With r²SCAN, we obtain for Mg5PdAu2 (Pbam, orthorhombic) an interband ε2 at 0.5 eV of 113, an interband ε2 at 0.75 eV of 67, an interband ε2 at 1 eV of 44, an interband ε2 at 1.25 eV of 28, an interband ε2 at 1.5 eV of 16 and an interband ε2 at 2 eV of 9.1.
With r²SCAN+rVV10, we obtain for La2PdSb2 (P6_3mc, hexagonal) an interband ε2 at 3 eV of 13 and an interband ε2 at 5 eV of 9.1.
With r²SCAN, we obtain for CsGa7 (R-3m, rhombohedral) an interband ε2 at 3 eV of 21 and an interband ε2 at 5 eV of 4.8.
Calculations on Ba2Au7Bi (P-4m2, tetragonal) with r²SCAN yield an interband ε2 at 3 eV of 8.1 and an interband ε2 at 5 eV of 6.2.
Calculations on La4N3F (Cmmm, orthorhombic) with r²SCAN yield an interband ε2 at 3 eV of 2.2 and an interband ε2 at 5 eV of 5.0.
With r²SCAN, we obtain for Zr5SnGe2 (I4/mcm, tetragonal) an interband ε2 at 3 eV of 12 and an interband ε2 at 5 eV of 11.
With r²SCAN, we obtain for Mg2Ag7Sn2 (C2/m, monoclinic) an interband ε2 at 0.5 eV of 68, an interband ε2 at 0.75 eV of 44, an interband ε2 at 1 eV of 39, an interband ε2 at 1.25 eV of 32, an interband ε2 at 1.5 eV of 24 and an interband ε2 at 2 eV of 19.
Calculations on L21 TmPd2Sn with r²SCAN yield an interband ε2 at 3 eV of 5.6 and an interband ε2 at 5 eV of 9.4.
Calculations on MnPtAl (P63/mmc) with r²SCAN yield an interband ε2 at 3 eV of 9.7 and an interband ε2 at 5 eV of 6.9.
Calculations on Y2Pd2Cu (Immm) with r²SCAN yield an interband ε2 at 3 eV of 8.8 and an interband ε2 at 5 eV of 7.0.
With r²SCAN, we obtain for RhCu4Zn (C2/m, monoclinic) an interband ε2 at 3 eV of 11 and an interband ε2 at 5 eV of 6.6.
Calculations on V2WRh5 (Pbam) with r²SCAN yield an interband ε2 at 3 eV of 25 and an interband ε2 at 5 eV of 8.8.
With r²SCAN, we obtain for Pd6Sb2As (P-62m, hexagonal) an interband ε2 at 3 eV of 9.6 and an interband ε2 at 5 eV of 6.6.
Calculations on Y2RhIrAl (Imm2, orthorhombic) with r²SCAN yield an interband ε2 at 3 eV of 16 and an interband ε2 at 5 eV of 7.1.
Calculations on ordered Nb3Sn0.75Ge0.25 (Pmmm, orthorhombic) with r²SCAN yield an interband ε2 at 3 eV of 21 and an interband ε2 at 5 eV of 9.6.
With r²SCAN, we obtain for UTcNi2 (P4/mmm, tetragonal) an interband ε2 at 0.5 eV of 27, an interband ε2 at 0.75 eV of 36, an interband ε2 at 1 eV of 36, an interband ε2 at 1.25 eV of 38, an interband ε2 at 1.5 eV of 41 and an interband ε2 at 2 eV of 30.
Calculations on ScPtIn (Pnma, orthorhombic) with r²SCAN yield an interband ε2 at 3 eV of 11 and an interband ε2 at 5 eV of 8.8.
Calculations on ZrZnSb2 (Amm2, orthorhombic) with r²SCAN yield an interband ε2 at 3 eV of 15 and an interband ε2 at 5 eV of 9.9.
Calculations on SrCu5P2 (Immm, orthorhombic) with r²SCAN yield an interband ε2 at 3 eV of 10 and an interband ε2 at 5 eV of 7.4.
Calculations on Ni2Al5 (P6_3/mmc, hexagonal) with r²SCAN yield an interband ε2 at 3 eV of 16 and an interband ε2 at 5 eV of 9.4.
Calculations on LaSb2O6 (P-31m) with r²SCAN yield an interband ε2 at 0.5 eV of 0.00, an interband ε2 at 0.75 eV of 0.07, an interband ε2 at 1 eV of 0.24, an interband ε2 at 1.25 eV of 0.33, an interband ε2 at 1.5 eV of 0.11 and an interband ε2 at 2 eV of 1.4.
With r²SCAN, we obtain for ScZr4N (C2/c) an interband ε2 at 3 eV of 12 and an interband ε2 at 5 eV of 7.3.
With r²SCAN, we obtain for YHfCu2 (P4/mmm) an interband ε2 at 0.5 eV of 32, an interband ε2 at 0.75 eV of 34, an interband ε2 at 1 eV of 38, an interband ε2 at 1.25 eV of 24, an interband ε2 at 1.5 eV of 15 and an interband ε2 at 2 eV of 12.
Calculations on Mn4Co3Pt (Pmmm) with r²SCAN yield an interband ε2 at 3 eV of 22 and an interband ε2 at 5 eV of 7.1.